DFT results

Formula  Symmetry  System  Functional  Remark  Result
α-quartz SiO2  P3_221  P_Si-V_Si pair, charge -3, C1 symmetry, local vibrational mode: the 2nd highest of 2 found about its light atoms, mainly a stretch of O-P, in a phonon gap  r2SCAN  further local modes may be missing  fraction of the mode's kinetic energy on one O atom 1.59 Å from the defect P atom 0.60; fractional contribution of the defect's phosphorus atom to the kinetic energy of the mode 0.13; fraction of the mode's kinetic energy on a nearby Si atom 0.07; fraction of the mode's kinetic energy on one O atom 1.57 Å from the defect P atom 0.06
diamond cubic Si  -  C_Si-N_i pair, charge 0, C1 symmetry, local vibrational mode: the 2nd highest of 5  r2SCAN  -  fractional contribution of the defect's nitrogen atom to the kinetic energy of the mode 0.74; squared amplitude of the normalized mass-weighted eigenvector on a Si atom 1.79 Å from the defect N 0.11; squared amplitude of the normalized mass-weighted eigenvector on a Si atom 1.73 Å from the defect N 0.07; squared amplitude of the normalized mass-weighted eigenvector on a Si atom 1.78 Å from the defect N 0.06; fractional contribution of the defect's carbon atom to the kinetic energy of the mode 0.02; angle between ⟨111⟩ and the displacement of the defect N atom 4 °